Relaxed structures from a DFT study of Mg on Hf's site near the interface of amorphous HfO2 on amorphous InGaZn4O7

They can include metastable forms and reference structures, such as a clean host or a free molecule. Learned potentials proposed many of the starting structures, and made any amorphous part.

A periodic cell (Ga11Hf39In11MgO157Zn44, charge -2), relaxed in HSE06:
263
Lattice="11 0 0 0 11 0 0 0 26.5684" pbc="T T T"
O 4.405 8.605 0.176
O 10.992 7.098 0.559
O 2.961 6.492 0.686
In 1.472 2.504 0.819
O 6.792 8.924 0.927
O 9.736 9.469 0.894
Zn 0.177 10.763 1.019
Zn 7.362 7.057 1.097
O 6.176 5.507 1.328
Zn 5.935 1.752 1.416
O 1.324 4.459 1.45
Zn 2.876 8.347 1.493
O 1.871 9.938 1.498
O 5.184 10.945 1.512
In 8.001 10.46 1.585
O 10.87 1.568 1.998
Zn 4.439 6.009 1.99
Zn 3.337 0.053 2.122
Zn 10.164 7.888 2.179
O 7.836 1.389 2.282
O 2.636 1.849 2.44
Zn 5.543 9.106 2.494
O 5.42 3.167 2.605
O 8.887 4.082 2.697
Zn 6.911 4.329 2.713
Ga 9.309 2.325 2.76
O 8.434 7.202 2.781
O 4.254 7.767 2.925
Zn 1.495 5.141 3.196
O 3.476 5.366 3.607
O 7.042 9.924 3.581
Zn 0.995 1.804 3.676
In 3.745 3.162 3.732
O 0.111 6.442 3.669
O 10.253 9.121 3.922
O 3.96 10.555 3.984
In 9.02 5.676 4.127
Zn 5.75 0.15 4.426
O 1.727 3.481 4.409
O 9.956 1.832 4.491
O 2.169 8.311 4.54
Zn 8.213 8.676 4.478
O 7.071 4.841 4.638
Ga 3.593 6.983 4.644
Zn 10.136 10.898 4.731
Ga 0.394 7.896 4.769
O 1.251 0.262 5.04
O 5.013 2.013 5.045
Ga 2.712 9.99 5.128
Zn 6.365 3.307 5.495
O 8.252 7.162 5.67
O 5.009 7.329 5.782
Zn 1 4.656 5.859
O 9.996 4.918 5.853
Zn 9.534 3.012 6.085
Zn 6.499 6.096 6.104
O 8.857 10.337 6.08
O 2.353 6.054 6.159
O 5.958 10.761 6.415
Ga 1.168 1.328 6.583
O 0.065 7.888 6.569
O 7.748 2.347 6.703
Zn 4.678 1.285 6.802
O 3.224 9.448 6.844
Ga 7.647 0.438 6.922
O 0.451 2.97 6.868
O 5.287 4.422 6.87
Zn 5.241 8.902 6.924
O 2.829 1.091 7.313
In 9.405 6.543 7.334
Zn 3.67 5.31 7.426
Zn 10.178 9.535 7.373
Zn 1.941 7.66 7.53
O 0.039 0.314 7.625
O 7.515 5.561 7.968
Ga 2.627 10.469 8.414
In 6.476 3.681 8.457
O 5.199 1.983 8.559
O 6.125 8.325 8.634
O 7.646 0.203 8.724
Zn 0.598 3.845 8.665
O 10.634 5.517 8.675
O 3.392 6.864 8.717
O 9.321 8.362 8.71
O 1.377 9.14 8.781
O 2.555 4.117 8.881
Zn 3.295 2.346 9.245
Ga 0.196 0.928 9.37
O 4.13 10.271 9.509
Zn 5.737 0.425 9.627
O 1.999 0.803 9.737
O 10.58 2.583 9.733
In 6.703 6.473 9.677
Zn 4.395 8.34 9.731
In 7.72 9.318 9.888
O 5.292 4.921 10.02
Zn 8.265 1.405 10.316
In 10.921 8.943 10.291
O 10.063 10.881 10.291
O 7.308 3.146 10.382
In 3.23 5.527 10.368
Ga 10.321 5.874 10.431
O 8.485 6.03 10.799
O 0.62 7.077 10.868
O 7.017 0.006 11.106
O 3.965 2.15 11.113
O 6.538 7.89 11.213
Zn 5.519 3.358 11.376
O 3.804 7.339 11.43
O 9.098 8.842 11.479
In 3.183 0.096 11.553
Zn 8.467 4.243 11.626
Zn 10.807 2.584 11.727
O 10.515 4.527 11.698
O 1.525 9.804 11.893
Zn 2.068 7.964 11.999
O 2.427 4.77 12.15
O 4.752 9.818 12.106
O 9.065 1.693 12.182
Zn 9.337 10.693 12.154
Zn 8.114 7.382 12.406
Zn 2.656 2.75 12.528
O 1.136 1.575 12.61
Ga 5.089 8.105 12.633
Zn 6.183 10.855 12.902
Zn 0.673 5.422 13.07
O 5.136 3.995 13.176
O 3.835 0.847 13.525
O 8.159 4.128 13.539
O 6.138 6.946 13.649
O 1.341 7.256 13.602
Zn 0.919 10.896 13.567
O 6.502 1.635 13.746
Ga 8.22 2.295 13.754
Zn 3.508 4.999 13.808
O 9.308 6.733 13.807
O 10.108 10.019 13.807
Zn 6.454 5.013 14.143
Zn 10.605 8.132 14.083
O 7.007 9.544 14.208
O 2.929 3.173 14.451
O 4.146 8.556 14.459
Hf 4.776 2.287 14.679
O 0.041 4.499 14.671
Zn 3.848 10.469 14.926
O 9.199 1.36 14.955
O 1.837 10.25 15.208
Hf 9.355 5.346 15.322
Hf 8.579 10.319 15.253
Mg 1.245 3.19 15.433
O 3.066 5.99 15.402
Hf 2.389 7.898 15.363
Hf 6.488 7.795 15.54
O 7.316 5.858 15.734
O 5.268 3.911 15.943
O 0.428 7.871 15.921
O 4.771 0.849 16.128
O 8.387 8.335 16.076
O 8.442 3.715 16.162
O 0.351 1.745 16.422
O 7.63 0.478 16.604
O 10.069 10.08 16.554
O 5.254 6.644 16.898
O 5.814 9.173 16.902
Hf 9.151 1.994 16.989
Hf 0.933 10.816 17.018
O 2.129 3.719 17.092
Hf 3.656 4.968 17.11
O 2.873 8.639 17.147
O 9.807 6.074 17.195
Hf 6.801 4.486 17.384
Hf 10.055 8.1 17.355
Hf 5.918 0.123 17.678
Hf 4.474 8.014 18.146
O 2.089 0.856 18.203
O 7.467 2.702 18.219
O 10.295 3.545 18.185
O 10.237 0.909 18.414
Hf 1.052 2.513 18.49
O 5.019 4.203 18.48
O 0.324 9.408 18.544
O 3.149 6.284 18.559
O 7.667 5.694 18.749
O 8.768 8.598 18.925
O 4.732 9.931 18.925
O 7.434 0.13 19.099
O 5.177 1.523 19.237
Hf 9.568 5.127 19.227
O 0.421 6.885 19.414
O 2.334 3.795 19.581
Hf 9.318 10.558 19.6
O 5.66 7.465 19.837
Hf 4.248 3.237 20.105
Hf 7.237 1.958 20.226
Hf 1.887 5.685 20.231
Hf 7.673 7.698 20.338
Hf 1.055 8.754 20.32
O 8.634 3.626 20.411
O 0.625 2.007 20.528
O 2.411 10.298 20.547
Hf 4.387 10.953 20.565
O 8.965 1.101 20.847
O 10.923 4.707 20.791
O 2.676 7.607 20.907
O 8.975 6.392 20.964
O 10.873 10.294 21.034
O 5.963 3.365 21.137
O 3.39 1.644 21.186
O 3.74 5.127 21.269
O 8.372 9.471 21.32
O 6.18 0.509 21.453
Hf 10.011 2.711 21.564
Hf 4.735 7.29 21.671
Hf 1.595 0.725 21.776
O 4.729 9.414 21.886
O 10.985 7.937 22.051
O 6.716 7.973 22.199
O 1.448 5.853 22.383
Hf 10.252 5.872 22.495
O 5.871 5.846 22.688
Hf 6.589 10.038 22.736
O 7.956 2.498 22.752
O 10.882 1.138 22.938
Hf 9.941 9.812 22.861
O 1.855 3.254 22.988
Hf 6.632 4.009 22.984
O 1.569 9.729 22.989
O 10.378 3.893 23.213
Hf 3.072 4.681 23.191
O 3.659 7.185 23.398
Hf 1.646 7.705 23.351
O 8.358 5.442 23.487
O 8.324 10.821 23.58
O 4.711 3.45 23.651
O 2.395 0.962 23.756
O 8.909 8.195 23.778
Hf 7.146 7.042 24.103
O 5.774 0.545 24.239
Hf 0.607 2.458 24.449
O 0.079 6.726 24.481
O 6.083 8.847 24.536
Hf 7.835 1.46 24.666
Hf 4.092 1.845 24.841
O 10.789 9.677 24.783
Zn 9.196 4.083 24.904
O 2.58 5.599 24.937
O 7.231 3.533 25.005
Hf 1.855 10.415 24.967
O 9.607 2.06 25.135
O 2.225 8.402 25.191
O 5.643 6.107 25.292
Hf 3.95 7.151 25.502
O 2.448 2.853 25.589
Hf 9.912 8.059 25.633
O 0.052 4.079 25.738
O 3.693 10.988 25.733
O 8.241 6.982 25.921
O 0.864 0.859 26.047
Hf 5.586 10.153 26.072
O 7.314 0.34 26.325
Zn 5.93 4.362 26.257
O 5.135 2.559 26.373
Hf 1.137 5.635 26.386

A periodic cell (Ga11Hf39In11MgO157Zn44, charge -2), relaxed in HSE06:
263
Lattice="11 0 0 0 11 0 0 0 26.5684" pbc="T T T"
O 4.404 8.624 0.134
O 10.971 7.112 0.543
O 2.962 6.495 0.665
In 1.482 2.508 0.839
O 6.791 8.95 0.903
O 9.734 9.491 0.872
Zn 0.18 10.777 1.045
Zn 7.366 7.08 1.097
O 6.181 5.525 1.321
Zn 5.931 1.776 1.406
Zn 2.881 8.372 1.447
O 1.319 4.471 1.451
O 1.88 9.963 1.511
O 5.183 10.967 1.5
In 8.003 10.482 1.574
O 10.884 1.58 2.015
Zn 4.439 6.027 1.967
Zn 3.347 0.07 2.152
Zn 10.165 7.909 2.172
O 7.844 1.408 2.288
O 2.648 1.869 2.463
Zn 5.563 9.137 2.493
O 5.427 3.193 2.597
O 8.904 4.098 2.701
Zn 6.927 4.352 2.71
Ga 9.32 2.341 2.773
O 8.445 7.215 2.764
O 4.259 7.801 2.88
Zn 1.503 5.163 3.195
O 3.485 5.411 3.611
O 0.136 6.479 3.642
O 7.066 9.942 3.569
Zn 1.01 1.843 3.705
In 3.765 3.197 3.742
O 10.289 9.158 3.899
O 4.011 10.567 3.998
In 9.036 5.708 4.123
Zn 5.804 0.216 4.4
O 1.753 3.527 4.42
O 9.991 1.856 4.502
Zn 8.251 8.751 4.545
O 7.089 4.861 4.631
Ga 3.648 7.04 4.599
O 2.209 8.336 4.583
Ga 0.419 7.926 4.747
Zn 10.191 10.922 4.747
O 5.031 2.053 5.05
O 1.302 0.29 5.068
Ga 2.764 10.02 5.159
Zn 6.392 3.335 5.509
O 8.269 7.178 5.665
O 5.061 7.372 5.718
O 10.04 4.948 5.841
Zn 1.045 4.692 5.894
Zn 9.582 3.049 6.098
Zn 6.524 6.12 6.102
O 8.894 10.327 6.063
O 2.394 6.077 6.264
O 6.055 10.827 6.38
O 0.067 7.874 6.532
Ga 1.207 1.35 6.62
O 7.793 2.39 6.704
Zn 4.722 1.271 6.8
Zn 5.367 8.973 6.785
Ga 7.734 0.478 6.947
O 0.5 3.002 6.885
O 5.339 4.481 6.886
O 3.336 9.493 6.861
O 2.869 1.105 7.349
In 9.442 6.561 7.328
Zn 10.255 9.533 7.38
Zn 3.705 5.295 7.502
Zn 1.997 7.647 7.521
O 0.022 0.358 7.612
O 7.585 5.537 7.984
O 6.337 8.355 8.392
Ga 2.655 10.447 8.445
O 5.247 1.997 8.522
In 6.536 3.668 8.453
O 1.344 9.136 8.643
O 7.884 0.263 8.729
Zn 0.625 3.856 8.7
O 10.601 5.493 8.712
O 9.388 8.353 8.719
O 2.595 4.14 8.882
O 3.475 6.912 8.872
Zn 3.282 2.344 9.208
Ga 0.182 0.906 9.375
Zn 4.629 8.386 9.526
In 6.745 6.477 9.638
O 4.098 10.237 9.62
O 1.993 0.787 9.729
O 10.62 2.574 9.751
In 7.718 9.401 9.766
Zn 5.464 0.662 9.929
O 5.336 4.902 10.005
In 10.971 8.886 10.268
O 10.127 10.814 10.332
Zn 8.229 1.37 10.369
O 7.338 3.139 10.409
In 3.291 5.491 10.445
Ga 10.268 5.84 10.464
O 8.428 6.084 10.894
O 0.557 7.021 10.942
O 6.048 7.978 10.892
O 4.104 2.03 11.011
O 6.87 0.004 11.057
Zn 5.546 3.368 11.381
O 8.912 8.861 11.463
In 3.006 0.014 11.622
Zn 10.833 2.553 11.726
Zn 8.435 4.232 11.655
O 10.435 4.482 11.725
O 1.532 9.569 11.659
O 2.298 4.565 12.051
O 3.74 6.829 12.104
Zn 2.065 7.823 12.072
O 9.087 1.617 12.232
Zn 9.478 10.625 12.177
O 1.192 1.45 12.5
Zn 2.723 2.667 12.541
Zn 8.249 7.399 12.532
O 4.593 9.761 12.49
Ga 5.115 7.992 12.593
Zn 6.243 10.817 12.902
Zn 0.613 5.344 13.118
O 5.17 4.049 13.154
O 3.777 0.964 13.466
O 6.492 7.056 13.451
O 8.19 4.112 13.58
Zn 3.487 5.119 13.616
O 6.503 1.645 13.729
O 1.357 7.145 13.721
Ga 8.235 2.27 13.789
O 9.502 6.721 13.881
O 10.182 10.049 13.862
Zn 0.836 0.262 14.015
Zn 6.5 5.092 14.038
Zn 10.735 8.183 14.22
O 7.097 9.632 14.257
O 2.979 3.266 14.429
Zn 4.026 10.343 14.624
Hf 4.777 2.303 14.686
O 0.009 4.342 14.703
O 4.476 8.33 14.703
O 2.09 9.894 14.907
O 9.195 1.484 15.122
Hf 9.368 5.287 15.33
Hf 8.673 10.365 15.334
Mg 1.287 3.005 15.35
O 3.134 5.917 15.392
Hf 2.503 7.844 15.356
Hf 6.485 7.869 15.51
O 7.29 5.938 15.645
O 0.923 1.137 15.757
O 5.221 3.872 15.993
O 4.769 0.767 16.054
O 0.584 7.961 16.079
O 8.421 8.404 16.107
O 8.277 3.818 16.253
O 7.546 0.47 16.601
O 10.22 10.067 16.565
Hf 1.254 10.468 16.869
Hf 3.536 4.824 17.049
O 5.337 6.569 17.002
O 5.848 9.124 16.998
O 2.029 3.539 17.066
Hf 8.808 2.088 17.157
O 9.818 6.085 17.158
O 2.862 8.79 17.168
Hf 6.665 4.716 17.369
Hf 10.066 8.109 17.392
Hf 5.842 0.096 17.67
O 10.293 3.55 18.082
O 1.98 0.761 18.164
Hf 4.446 7.971 18.161
O 10.158 1.056 18.304
O 7.29 2.822 18.286
O 3.031 6.254 18.413
Hf 0.984 2.406 18.532
O 4.925 4.255 18.497
O 0.297 9.432 18.608
O 7.687 5.833 18.771
O 8.76 8.668 18.919
O 4.701 9.905 18.954
O 7.46 0.23 19.054
O 5.111 1.506 19.235
Hf 9.575 5.13 19.192
O 0.353 6.878 19.393
O 2.283 3.768 19.54
Hf 9.361 10.623 19.549
O 5.625 7.453 19.82
Hf 4.206 3.243 20.09
Hf 1.871 5.689 20.151
Hf 7.205 1.969 20.275
Hf 7.661 7.683 20.274
Hf 1.046 8.762 20.335
O 8.641 3.631 20.364
O 0.599 1.989 20.534
O 2.39 10.306 20.566
Hf 4.355 10.96 20.571
O 2.724 7.604 20.726
O 8.967 1.115 20.844
O 10.914 4.696 20.763
O 8.985 6.414 20.943
O 10.865 10.325 21.043
O 5.92 3.393 21.128
O 3.352 1.651 21.202
O 3.684 5.118 21.231
O 8.348 9.503 21.3
O 6.161 0.515 21.446
Hf 9.99 2.733 21.568
Hf 4.702 7.324 21.655
Hf 1.579 0.719 21.811
O 4.724 9.421 21.884
O 10.969 7.978 22.063
O 6.714 7.959 22.15
O 1.424 5.918 22.335
Hf 10.237 5.889 22.462
O 7.908 2.527 22.697
O 5.795 5.868 22.689
Hf 6.604 10.017 22.693
Hf 9.89 9.844 22.835
O 10.855 1.155 22.947
O 1.801 3.288 22.99
Hf 6.579 4.043 22.973
O 1.627 9.737 23.005
O 10.339 3.926 23.202
Hf 3.022 4.711 23.157
O 8.312 5.468 23.448
O 3.599 7.244 23.373
Hf 1.577 7.722 23.416
O 4.66 3.478 23.642
O 8.292 10.858 23.567
O 2.358 1.002 23.779
O 8.859 8.239 23.774
Hf 7.123 7.061 24.086
O 5.747 0.592 24.245
Hf 0.575 2.476 24.465
O 0.014 6.729 24.473
O 6.078 8.879 24.498
Hf 7.79 1.488 24.65
O 10.784 9.67 24.738
Hf 4.072 1.875 24.843
Zn 9.164 4.119 24.887
O 2.517 5.649 24.895
O 7.199 3.559 24.977
Hf 1.843 10.434 24.982
O 9.568 2.092 25.113
O 2.175 8.415 25.246
O 5.616 6.127 25.279
Hf 3.925 7.167 25.477
O 2.418 2.886 25.602
Hf 9.877 8.083 25.627
O 3.677 0.012 25.734
O 0.013 4.105 25.734
O 8.217 6.987 25.902
O 0.835 0.873 26.051
Hf 5.579 10.179 26.05
O 7.305 0.374 26.318
Zn 5.916 4.39 26.254
O 5.115 2.593 26.374
Hf 1.112 5.641 26.39

A periodic cell (Ga11Hf39In11MgO157Zn44, charge +1, net moment 1 μB), relaxed in HSE06:
263
Lattice="11 0 0 0 11 0 0 0 26.5684" pbc="T T T"
O 4.416 8.582 0.011
O 2.933 6.434 0.58
O 10.935 7.113 0.568
In 1.479 2.557 0.796
O 6.75 8.997 0.907
O 9.701 9.512 0.914
Zn 0.12 10.829 1.048
Zn 7.311 7.131 1.119
O 6.145 5.564 1.312
Zn 2.848 8.382 1.272
O 1.868 9.997 1.297
Zn 5.853 1.81 1.42
O 1.237 4.498 1.409
O 5.133 10.99 1.484
In 7.959 10.536 1.562
Zn 4.371 6.005 1.922
O 10.839 1.619 1.989
Zn 3.286 0.083 2.112
Zn 10.144 7.912 2.211
O 7.779 1.458 2.273
O 2.59 1.889 2.437
Zn 5.514 9.208 2.478
O 5.34 3.257 2.582
O 8.845 4.135 2.704
Zn 6.868 4.378 2.717
O 4.199 7.853 2.748
Ga 9.269 2.377 2.75
O 8.391 7.253 2.801
Zn 1.423 5.187 3.172
O 3.404 5.486 3.603
O 7.018 9.976 3.574
Zn 0.948 1.868 3.696
In 3.688 3.235 3.735
O 0.07 6.5 3.68
O 10.248 9.162 3.942
O 3.94 10.573 3.969
In 8.981 5.707 4.146
Zn 5.731 0.233 4.402
O 1.683 3.557 4.411
Ga 3.669 7.171 4.445
Zn 8.167 8.668 4.425
O 9.928 1.879 4.481
O 7.018 4.886 4.638
O 2.171 8.346 4.624
Zn 10.102 10.944 4.711
Ga 0.379 7.93 4.805
O 4.954 2.091 5.044
O 1.25 0.325 5.09
Ga 2.708 10.054 5.171
Zn 6.3 3.38 5.532
O 8.203 7.193 5.692
O 5.009 7.441 5.651
Zn 0.952 4.646 5.929
O 9.955 4.944 5.875
Zn 9.5 3.042 6.09
Zn 6.445 6.162 6.086
O 8.859 10.452 6.11
O 5.979 10.87 6.387
O 2.194 5.999 6.479
O 10.99 7.915 6.59
Ga 1.139 1.334 6.664
Zn 4.617 1.304 6.777
O 7.714 2.435 6.752
Zn 5.313 9.003 6.782
O 0.381 2.961 6.943
O 5.31 4.552 6.936
O 3.326 9.613 6.871
Ga 7.643 0.53 6.953
In 9.385 6.542 7.344
Zn 10.108 9.559 7.337
O 2.803 1.181 7.431
Zn 3.629 5.268 7.536
O 0.111 0.242 7.737
Zn 1.821 7.508 7.679
O 7.577 5.533 8.066
O 6.283 8.335 8.4
O 5.213 2.037 8.503
In 6.532 3.68 8.47
Ga 2.634 10.443 8.464
Zn 0.575 3.868 8.741
O 9.323 8.396 8.741
O 7.682 0.266 8.764
O 10.616 5.562 8.765
O 1.461 9.036 8.843
O 2.542 4.124 8.994
O 3.458 6.858 8.955
Zn 3.277 2.336 9.213
Ga 0.225 0.893 9.465
Zn 4.578 8.343 9.499
Zn 5.74 0.544 9.592
O 4.187 10.254 9.587
In 6.691 6.461 9.693
O 2.024 0.738 9.835
In 7.646 9.344 9.819
O 10.653 2.552 9.861
O 5.326 4.883 10.122
In 10.863 8.894 10.224
O 10.129 10.83 10.428
Zn 8.237 1.374 10.453
O 7.319 3.119 10.456
In 3.287 5.45 10.511
Ga 10.247 5.883 10.514
O 8.399 6.099 10.93
O 6 8.012 10.924
O 4.029 2.085 11.045
O 0.498 7.122 11.039
O 6.883 10.998 11.105
Zn 5.525 3.321 11.441
In 3.375 0.028 11.496
O 8.876 8.837 11.494
Zn 8.397 4.252 11.685
Zn 10.755 2.583 11.831
O 10.421 4.524 11.756
O 1.701 9.789 11.895
Zn 2.016 7.915 12.096
O 2.325 4.535 12.22
O 3.707 6.888 12.151
Zn 9.348 10.584 12.243
O 9.048 1.579 12.327
Zn 2.701 2.631 12.513
Zn 8.25 7.355 12.578
Ga 5.132 8.018 12.654
O 4.7 9.853 12.653
O 0.993 1.746 13.049
Zn 6.4 10.842 12.977
Zn 0.599 5.348 13.175
O 5.029 3.976 13.267
O 3.718 1.179 13.495
O 6.481 7.004 13.483
Zn 1.048 10.803 13.474
O 8.133 4.102 13.603
Zn 3.543 5.294 13.586
O 1.38 7.167 13.757
O 6.559 1.625 13.887
Ga 8.291 2.278 13.919
O 9.537 6.668 13.892
O 10.236 9.989 13.867
Zn 6.435 5.011 14.177
Zn 10.719 8.117 14.324
O 7.232 9.596 14.27
Zn 4.056 10.385 14.639
O 10.973 4.255 14.671
O 4.516 8.329 14.701
Hf 4.822 2.288 14.81
Mg 0.773 2.503 14.924
O 2.113 9.973 14.929
O 9.426 1.528 15.179
O 2.763 2.948 15.154
Hf 9.374 5.229 15.333
Hf 2.594 7.808 15.341
O 3.175 5.887 15.387
Hf 8.792 10.361 15.381
Hf 6.592 7.878 15.507
O 7.361 5.957 15.686
O 4.841 0.687 16.05
O 5.319 3.919 15.998
O 0.685 8.04 16.139
O 8.528 8.394 16.122
O 8.258 3.757 16.228
O 0.933 1.251 16.452
O 2.489 3.367 16.511
O 7.61 0.507 16.565
O 10.286 10.055 16.64
Hf 1.317 10.258 16.893
O 5.355 6.557 16.987
O 5.966 9.116 17.005
Hf 3.687 4.91 17.145
O 9.896 6.057 17.118
O 2.975 8.814 17.111
Hf 8.826 2.089 17.262
Hf 6.778 4.756 17.426
Hf 10.14 8.057 17.478
Hf 5.929 0.102 17.694
O 10.389 3.526 17.89
O 2.238 0.657 18.097
Hf 4.549 8.008 18.149
Hf 0.976 2.302 18.344
O 10.182 1.059 18.401
O 7.397 2.95 18.395
O 3.078 6.388 18.402
O 5.078 4.352 18.532
O 0.474 9.357 18.611
O 7.808 5.933 18.785
O 2.472 3.851 18.874
O 8.832 8.705 18.955
O 4.796 9.914 18.956
O 7.553 0.39 19.057
O 5.113 1.508 19.148
Hf 9.745 5.135 19.154
O 0.299 6.842 19.305
Hf 9.366 10.677 19.651
O 5.67 7.46 19.813
Hf 4.231 3.209 19.997
Hf 1.895 5.654 20.022
Hf 7.731 7.616 20.248
O 0.819 1.869 20.343
O 0.259 4.443 20.348
Hf 7.325 2.086 20.433
O 8.843 3.685 20.381
Hf 1.113 8.769 20.392
Hf 4.426 0.008 20.554
O 2.468 10.295 20.578
O 2.723 7.53 20.789
O 9.103 1.223 20.929
O 9.11 6.388 20.952
O 10.937 10.333 21.039
O 5.901 3.483 21.061
O 3.418 1.675 21.193
O 3.411 4.788 21.193
O 8.408 9.551 21.319
O 6.232 0.526 21.389
Hf 10.335 2.84 21.44
Hf 4.728 7.439 21.663
Hf 1.648 0.709 21.851
O 4.789 9.475 21.873
O 0.015 8.018 22.08
O 6.786 7.961 22.125
O 1.285 5.862 22.314
O 5.689 5.909 22.58
Hf 6.694 10.016 22.631
O 7.605 2.491 22.672
O 1.46 3.041 22.738
Hf 10.032 6.13 22.725
O 10.853 1.071 22.914
Hf 9.978 9.887 22.85
Hf 6.396 4.078 23.006
O 10.195 4.088 23.039
O 1.622 9.718 23.049
Hf 2.695 4.479 23.077
O 3.648 7.43 23.385
Hf 1.624 7.662 23.416
O 8.158 5.47 23.514
O 4.483 3.473 23.586
O 8.315 10.811 23.607
O 8.996 8.047 23.682
O 2.374 0.968 23.814
Hf 7.089 7.111 24.113
O 5.702 0.636 24.236
Hf 0.458 2.366 24.492
O 6.18 8.955 24.453
Hf 7.685 1.486 24.585
O 0.019 6.748 24.56
O 2.429 5.689 24.725
Zn 9.086 4.081 24.813
O 10.743 9.719 24.793
Hf 4.047 1.865 24.852
O 9.5 2.095 25.028
O 7.112 3.532 24.981
Hf 1.845 10.391 25.046
O 5.62 6.085 25.214
O 2.112 8.365 25.284
O 2.327 2.982 25.449
Hf 3.911 7.093 25.419
O 10.949 4.117 25.628
Hf 9.873 8.126 25.689
O 3.665 0.022 25.766
O 8.164 7.118 25.917
O 0.813 0.919 26.041
Hf 5.568 10.189 26.029
O 7.261 0.408 26.297
Zn 5.898 4.386 26.291
Hf 1.058 5.654 26.314
O 4.997 2.64 26.405
